Simulation summary

formula  system  method  remark  result
amorphous mixed oxide of indium, gallium and zinc in the atomic proportions 3:2:1  Ga atom (neighbours O at 1.80, 1.89 and 1.90 Å; nearest metal Zn at 2.66 Å; 1.83 Å from the defect) with the most spin in its sphere at an O vacancy with one H 3.4 Å away (charge 0; as H on metal; the missing O was bonded to 1 Ga and 3 Zn; the metals nearest to the vacant site are Zn at 1.7 Å, Ga at 1.8 Å, Zn at 2.0 Å, In at 3.2 Å and Ga at 3.5 Å)  r2SCAN  not checked against measurements; a learned potential made the glass; this method's Ga and In couplings were 30 to 70% too small in two measured radicals; the isotropic part lacks core polarization; this form is never the stable one in HSE06  isotropic hyperfine parameter for ⁶⁹Ga 1606 MHz; ⁶⁹Ga hyperfine tensor principal component with the smallest absolute value 1530 MHz; principal value of A(⁶⁹Ga) with the second-largest magnitude 1535 MHz; ⁶⁹Ga hyperfine tensor eigenvalue of greatest magnitude 1752 MHz
InGaZnO4 (amorphous, low density, 5.24 g/cm³)  Ga atom (neighbours O at 1.80 and 1.83 Å; H at 1.90 Å; nearest metal Zn at 2.83 Å; 1.9 Å from the defect) with the most spin in its sphere at an O vacancy holding one H (charge 0; as H on metal; the missing O was bonded to 2 Ga and 1 Zn; nearest metals Ga at 2.1 Å, Ga at 2.5 Å, Zn at 2.7 Å, Ga at 3.4 Å and In at 3.4 Å)  LAK on r2SCAN geometries  not checked against measurements; a learned potential made the glass; the isotropic part lacks core polarization; this form is never the stable one in HSE06  isotropic hyperfine parameter for ⁶⁹Ga 3460 MHz; ⁶⁹Ga hyperfine tensor principal component with the smallest absolute value 3380 MHz; principal value of A(⁶⁹Ga) with the second-largest magnitude 3384 MHz; ⁶⁹Ga hyperfine tensor eigenvalue of greatest magnitude 3615 MHz
gallium zinc oxide (amorphous, 1 Ga per 1 Zn)  Ga atom (neighbours O at 1.81, 1.88, 1.89, 2.04 and 2.08 Å; nearest metal Ga at 2.87 Å; 4.92 Å from the defect) at an O vacancy holding one H (charge 0; as H on metal; the missing O was bonded to 2 Ga and 1 Zn; nearest metals Ga at 1.7 Å, Ga at 1.9 Å, Zn at 2.3 Å, Zn at 3.0 Å and Zn at 3.3 Å)  LAK on r2SCAN geometries  not checked against measurements; a learned potential made the glass; it may ionize in a larger cell; the isotropic part lacks core polarization; this form is never the stable one in HSE06  isotropic hyperfine parameter for ⁶⁹Ga 156 MHz; ⁶⁹Ga hyperfine tensor principal component with the smallest absolute value 152 MHz; principal value of A(⁶⁹Ga) with the second-largest magnitude 152 MHz; ⁶⁹Ga hyperfine tensor eigenvalue of greatest magnitude 165 MHz
indium gallium oxide (amorphous, 1 In per 2 Ga)  Ga atom (neighbours O at 1.87, 1.88 and 1.95 Å; H at 2.19 Å; nearest metal Ga at 2.72 Å; 1.77 Å from the defect) with the most spin in its sphere at an O vacancy holding one H (charge 0; as H on metal; the missing O was bonded to 2 In and 2 Ga; nearest metals Ga at 1.8 Å, In at 2.0 Å, In at 2.3 Å, Ga at 2.5 Å and Ga at 3.7 Å)  r2SCAN  not checked against measurements; a learned potential made the glass; it may ionize in a larger cell; this method's Ga and In couplings were 30 to 70% too small in two measured radicals; the isotropic part lacks core polarization; this form is never the stable one in HSE06  isotropic hyperfine parameter for ⁶⁹Ga 3750 MHz; ⁶⁹Ga hyperfine tensor principal component with the smallest absolute value 3677 MHz; principal value of A(⁶⁹Ga) with the second-largest magnitude 3678 MHz; ⁶⁹Ga hyperfine tensor eigenvalue of greatest magnitude 3894 MHz
amorphous In-Ga-Zn oxide (In:Ga:Zn = 4:1:1)  metal with the most spin at an O vacancy holding one H (charge 0; with one electron trapped on metals)  HSE06 on r2SCAN geometries  not checked against measurements; a learned potential made the glass; this method's Ga and In couplings were 30 to 70% too small in two measured radicals; the isotropic part lacks core polarization; such forms are almost never the stable ones; most sites may ionize in a larger cell; some sites aren't minima in HSE06; some sites ionize in HSE06; some sites have a separate and much higher structure than the next lower charge's  ⟨A_iso(⁶⁹Ga)⟩ over 5 sites where that is Ga 1412 MHz; minimum Fermi contact coupling A_iso of ⁶⁹Ga over the 5 sites where that is Ga 1002 MHz; most positive signed A_iso of ⁶⁹Ga among 5 sites where that is Ga 2098 MHz; 1σ scatter of the gallium-69 isotropic hyperfine interaction over 5 sites where that metal is Ga 508 MHz
amorphous mixed oxide of indium, gallium and zinc in the atomic proportions 1:3:6  Ga atom (neighbours O at 1.81, 1.90 and 1.90 Å; nearest metal Ga at 2.93 Å; 2.23 Å from the defect) with the most spin in its sphere at an O vacancy holding one H (charge 0; as H on metal; the missing O was bonded to 1 Ga and 3 Zn; nearest metals Zn at 1.8 Å, Zn at 2.0 Å, Ga at 2.2 Å, Zn at 2.5 Å and Zn at 3.2 Å)  r2SCAN  not checked against measurements; a learned potential made the glass; this method's Ga and In couplings were 30 to 70% too small in two measured radicals; the isotropic part lacks core polarization; this form is never the stable one in HSE06  isotropic hyperfine parameter for ⁶⁹Ga 2234 MHz; ⁶⁹Ga hyperfine tensor principal component with the smallest absolute value 2173 MHz; principal value of A(⁶⁹Ga) with the second-largest magnitude 2175 MHz; ⁶⁹Ga hyperfine tensor eigenvalue of greatest magnitude 2355 MHz
amorphous mixed oxide of indium, gallium and zinc in the atomic proportions 1:3:2  Ga atom (neighbours O at 1.82, 1.85, 1.85 and 1.92 Å; nearest metal In at 3.01 Å; 4.56 Å from the defect) at an O vacancy with one H 2.4 Å away (charge 0; as H on metal; the missing O was bonded to 2 In, 1 Ga and 1 Zn; the metals nearest to the vacant site are In at 2.0 Å, In at 2.1 Å, Ga at 2.2 Å, Zn at 2.5 Å and Zn at 3.6 Å)  r2SCAN  not checked against measurements; a learned potential made the glass; this method's Ga and In couplings were 30 to 70% too small in two measured radicals; the isotropic part lacks core polarization; this form is never the stable one in HSE06  isotropic hyperfine parameter for ⁶⁹Ga 131 MHz; ⁶⁹Ga hyperfine tensor principal component with the smallest absolute value 125 MHz; principal value of A(⁶⁹Ga) with the second-largest magnitude 125 MHz; ⁶⁹Ga hyperfine tensor eigenvalue of greatest magnitude 143 MHz
gallium zinc oxide (amorphous, 5 Ga per 1 Zn)  Ga atom (neighbours O at 1.81, 1.82, 1.82 and 1.93 Å; nearest metal Ga at 2.87 Å; 3.09 Å from the defect) at an O vacancy with one H 2.2 Å away (charge 0; as H on metal; the missing O was bonded to 2 Ga and 1 Zn; the metals nearest to the vacant site are Ga at 1.8 Å, Ga at 2.0 Å, Zn at 2.4 Å, Ga at 3.1 Å and Ga at 3.1 Å)  LAK on r2SCAN geometries  not checked against measurements; a learned potential made the glass; the isotropic part lacks core polarization; this form is never the stable one in HSE06  isotropic hyperfine parameter for ⁶⁹Ga -35.8 MHz; ⁶⁹Ga hyperfine tensor principal component with the smallest absolute value -34.7 MHz; principal value of A(⁶⁹Ga) with the second-largest magnitude -35.6 MHz; ⁶⁹Ga hyperfine tensor eigenvalue of greatest magnitude -37.1 MHz